First-principles data

[PET-OMAD-S (machine-learned potential)] ZnIrScY (F-43m, no. 216): lowest zone-centre optic mode frequency (negative when imaginary) = 89.78 cm-1
[DFT-PBEsol] SnGeSi4N8 (Pm, no. 6): directionally averaged hole effective mass (harmonic mean) = 1.197 m0, VRH shear modulus G = 82.24 GPa, VRH Young's modulus = 216.8 GPa, highest zone-center phonon frequency of the computed cell = 1056 cm-1, GeSi2N4–SnSi2N4 mixing energy (P21/m endmembers as reference) = 23.20 meV/atom, νH = 0.318
[r²SCAN+rVV10] Ag2TeI4 (I4/m, no. 87) (remark: doubtful): directionally averaged hole effective mass (harmonic mean) = 2.468 m0
[DFT-HSE06] RbH2OF(010) surface (Pnma, no. 62), 6.2 Å film: electron affinity (EA) = 0.96 eV
[EV93] MnAl (P4/mmm), Bi substituting for Mn, 12.5% Bi: N(E) within ~0.4 eV of EF = 0.573 states/eV per atom, spin polarisation near the Fermi level = -21.93 %, total magnetization of the cell = 16.93 μB, largest atomic spin magnetic moment = 2.645 μB
[DFT-r2SCAN] Ga2Al3PAs4 (R3m), Zn substituting for Al (site 2 of 3), 1 in 21: lattice constant a = 3.980 Å, unit-cell parameter c = 48.79 Å, mean dopant-site bond length (CN = 4) = 2.442 Å, ΔV_atom/V_atom = -0.085 %
[DFT-PBEsol] Al4Rh3 (R-3m, no. 166): volume per atom = 14.5 Å^3/atom
[DFT-PBEsol] Pd3Co3Fe (Imm2, no. 44): N(E) within ~0.2 eV of EF = 0.835 states/eV per atom, spin polarisation near the Fermi level = -67.68 %, largest atomic spin magnetic moment = 2.844 μB
[DFT-HSE06] GaIn2As2Sb (I-4m2, no. 119): computed widest band gap in the vicinity of the Fermi level = 0.215 eV, computed ε(lowest unoccupied) − ε(highest occupied) = 0.215 eV
[DFT-r2SCAN] Ga9NAs8 (P31m), neutral Ga vacancy (site 1 of 4), 36-atom cell, from the pure elements (remark: doubtful): energy of formation = 3.23 eV
[DFT-r2SCAN] ZnLa3O6 (Cmc2_1, no. 36), Ga_{Zn} defect, 1 in 4: lattice constant a = 9.442 Å, unit cell dimension b = 11.81 Å, unit-cell parameter c = 5.682 Å, mean dopant-site bond length (CN = 4) = 1.866 Å, ΔV_atom/V_atom = -0.050 %
[DFT-PBEsol] GaPtCoSc(110) surface (F-43m, no. 216), 8.7 Å film: work function φ = 4.07 eV
[DFT-PBEsol] Ru2FeCr12 (I4/m, no. 87): formation energy from the elements = 0.07 eV per atom
[DFT-HSE06] InZnSc (P31m, no. 157): N(E) within ~0.4 eV of EF = 0.497 states/eV per atom
[DFT-r2SCAN] Mo12Ir2PtAl (Pmm2), neutral Ir vacancy (site 1 of 2), 32-atom cell: N(E) within ~0.4 eV of EF = 0.826 states/eV per atom
[MACE-MPA-0 (machine-learned potential)] Cu6Ca3As3Sb2P (P31m, no. 157): volume per atom = 20.8 Å^3/atom
[DFT-PBEsol] Ga2Ti6O (Fm-3m, no. 225), neutral v_{Ga} defect, 36-atom cell (remark: doubtful: the moment doesn't fit the electron count, so bands are partly filled on this k-mesh): computed ε(lowest unoccupied) − ε(highest occupied) = 0.000 eV
[MACE-MPA-0 (machine-learned potential)] AuCu3Co3Sc2 (Cm, no. 8): volume per atom = 14.1 Å^3/atom
[DFT-r2SCAN] wolframite-type NbGaO4(010) surface, 5.6 Å film (remark: doubtful: the cells may differ in a second way, such as a distortion that only some of them made, so their differences needn't come from the stated change): E_surf = 0.67 J/m²
[DFT-PBEsol] AlPtLi2(110) surface (F-43m, no. 216), 6.4 Å film: work function φ = 3.86 eV
[r²SCAN+rVV10] CaFeSbO5 (C2/c), Cd substituting for Fe, 1 in 4: substitution energy = 2.97 eV
[rVV10] PtTaS2Se2 (Cm, no. 8), 2D sheet, 2 layers: cleavage energy Ecl = 0.50 J/m²
[DFT-HSE06] CoNb2Si2 (Immm, no. 71): N(E) within ~0.4 eV of EF = 0.444 states/eV per atom, VRH shear modulus G = 144.6 GPa, VRH Young's modulus = 358.7 GPa, νH = 0.240, longitudinal wave velocity of the polycrystalline aggregate = 7.652 km s⁻¹, transverse wave speed cT in a polycrystalline solid = 4.477 km s⁻¹
[r²SCAN0] Cd3ZnS3Te (P1), Sb substituting for Cd (site 2 of 6), 1 in 12 (remark: doubtful): computed widest band gap in the vicinity of the Fermi level = 1.563 eV
[DFT-PBEsol] Sc2Pd3Al (P-3m1): lowest zone-centre optic mode frequency (negative when imaginary) = 41.95 cm-1
[r²SCAN+rVV10] Zr2Si (I4/mmm), (100) surface, 7.7 Å film: E_surf = 2.15 J/m²
[DFT-r2SCAN] In3RhMg12 (P4/mmm, no. 123), Pb_{In} defect (site 2 of 2), 1 in 6: N(E) within ~0.4 eV of EF = 0.397 states/eV per atom
[r²SCAN+rVV10] VTiO4(001) surface (Pmma, no. 51), 9.4 Å film (remark: doubtful: it includes the strain energy of another functional's geometry): E_surf = 1.75 J/m²
[DFT-HSE06] PdBaN (P4_2/mmc, no. 131): N(E) within ~0.4 eV of EF = 0.355 states/eV per atom
[DFT-r2SCAN] Ca3Co4Ga2 (C2/m), (010) surface, 4.1 Å film: magnetic moment = 0.65 Bohr magnetons per atom
[TM] AlGaSrS4(100) surface (P4/nbm, no. 125), 11.0 Å film (remark: doubtful: it includes the strain energy of another functional's geometry): E_surf = 0.38 J/m²
[DFT-r2SCAN] Bi3Ba5O (Fmmm, no. 69), neutral v_{Ba} defect (12-fold site), 36-atom cell: mean outward displacement of first-shell atoms from the defect site = 0.520 Å, max. displacement of host atoms = 0.521 Å